compound; symmetry; functional; remark; net magnetic moment [μB/atom]
Cu2 Ge1 O3; Ama2; DFT-HSE06; -; 0.00
Ge1 P4 Si1 Zn2; I-4; DFT-HSE06; -; 0.00
Cs4HgZnP2; R-3m; DFT-HSE06; -; 0.00
In2WN4; Fd-3m; DFT-r2SCAN; -; 0.00
AuBi2; I4/mmm; optB86b-vdW; -; 0.00
Cu1 Ga2 O4; I41/amd; r2SCAN+U; -; 0.00
Cu4 Pt1; I4/m; DFT-r2SCAN; -; 0.00
Cu2 Ge3 Li6 Zn1; Imm2; r2SCAN+rVV10; -; 0.00
Na4 Sb3 Se8 Y1; R-3m; DFT-r2SCAN; -; 0.00
Cu1 O4 Pt3; Cmmm; r2SCAN+U; the magnetic order is undecided; 0.07
Ga1 Hf3 O16 Ta1 Zr3; P1; DFT-r2SCAN; -; 0.00
Cd2 Cs4 Ge1 Si1 Te8; Cc; r2SCAN+rVV10; -; 0.00